ZnMnP2O7 in P-1, no. 2 | r2SCAN+U | elastic stiffness constant C45: -5.0 GPa | elastic stiffness constant C46: -11.2 GPa | elastic stiffness constant C56: -1.1 GPa
C28H28CuN14 in P-1, no. 2 | r2SCAN+rVV10 | elastic stiffness constant C11: 23.7 GPa | elastic stiffness constant C12: 11.1 GPa | elastic stiffness constant C13: 9.4 GPa | elastic stiffness constant C22: 23.5 GPa | elastic stiffness constant C23: 13.4 GPa | elastic stiffness constant C33: 37.3 GPa
Dy(SeO3)Cl in Pnma, no. 62 | r²SCAN | elastic stiffness constant C11: 37.8 GPa | elastic stiffness constant C12: 12.3 GPa | elastic stiffness constant C13: 39.2 GPa | elastic stiffness constant C22: 173 GPa | elastic stiffness constant C23: 27.3 GPa | elastic stiffness constant C33: 118 GPa
La-Au-Ga-Al compound LaAu2GaAl in P4/nmm, no. 129 | r²SCAN | elastic stiffness constant C11: 162 GPa | elastic stiffness constant C12: 56.1 GPa | elastic stiffness constant C13: 88.2 GPa | elastic stiffness constant C33: 137 GPa | elastic stiffness constant C44: 47.9 GPa | elastic stiffness constant C66: 29.1 GPa
V4O3F9 in P1, no. 1 | r2SCAN+U | elastic stiffness constant C44: 65.8 GPa | elastic stiffness constant C55: 78.0 GPa | elastic stiffness constant C66: 40.0 GPa | elastic stiffness constant C14: -40.6 GPa | elastic stiffness constant C15: 2.1 GPa | elastic stiffness constant C16: -0.4 GPa
CsCrO3Cl in Pnma | r²SCAN | elastic stiffness constant C11: 23.0 GPa | elastic stiffness constant C12: 11.9 GPa | elastic stiffness constant C13: 8.1 GPa | elastic stiffness constant C22: 24.6 GPa | elastic stiffness constant C23: 6.0 GPa | elastic stiffness constant C33: 27.5 GPa
Zr3Mn2Pd in P4/mmm | r²SCAN | elastic stiffness constant C11: 154 GPa | elastic stiffness constant C12: 54.6 GPa | elastic stiffness constant C13: 86.8 GPa | elastic stiffness constant C33: 104 GPa | elastic stiffness constant C44: 59.7 GPa | elastic stiffness constant C66: 37.6 GPa
CoRhSb2 (cobalt rhodium antimonide) in P-3m1, no. 164 | r²SCAN | elastic stiffness constant C11: 197 GPa | elastic stiffness constant C12: 99.1 GPa | elastic stiffness constant C13: 80.3 GPa | elastic stiffness constant C33: 220 GPa | elastic stiffness constant C44: 92.2 GPa | elastic stiffness constant C14: 9.7 GPa
CaY4Sb5 (calcium yttrium antimonide) in Immm, no. 71 | r2SCAN+rVV10 | elastic stiffness constant C11: 97.7 GPa | elastic stiffness constant C12: 18.7 GPa | elastic stiffness constant C13: 60.6 GPa | elastic stiffness constant C22: 146 GPa | elastic stiffness constant C23: 18.3 GPa | elastic stiffness constant C33: 97.5 GPa
ordered Ta0.5Nb0.5O2 in Cmmm, no. 65 | r²SCAN | elastic stiffness constant C44: 106 GPa | elastic stiffness constant C55: 96.7 GPa | elastic stiffness constant C66: 46.2 GPa
LuPdGe (lutetium palladium germanide) in Imm2, no. 44 | r²SCAN | elastic stiffness constant C11: 204 GPa | elastic stiffness constant C12: 60.8 GPa | elastic stiffness constant C13: 123 GPa | elastic stiffness constant C22: 173 GPa | elastic stiffness constant C23: 74.2 GPa | elastic stiffness constant C33: 204 GPa
Sr3NbV2O9 in P2 | r2SCAN+U | elastic stiffness constant C44: 106 GPa | elastic stiffness constant C55: 105 GPa | elastic stiffness constant C66: 109 GPa | elastic stiffness constant C15: -1.5 GPa | elastic stiffness constant C25: 1.2 GPa | elastic stiffness constant C35: -4.5 GPa